First-principles data

ordered Hf0.5Zr0.5O2 (space group No. 7), Sr_Hf–Ti_Hf pair, polar orthorhombic phase, Hf and Zr in alternate (001) planes, charge -1, spin 1/2, about C1 symmetry, nucleus: Zr with 7 O at 2.02 to 2.40 Å, 2.1 Å from the atom with the most spin / DD-PBE0 on HSE06 geometries (remark: this charge is never the stable one; the isotropic part is numerically unsure by about 3 MHz; the isotropic part lacks core polarization) / isotropic hyperfine parameter a for zirconium-91 12.7 MHz